Calculations on ZrSnSe2Te2 (#12) with DFT (PBEsol) yield a mean atomic volume of 28.0 Å³/atom.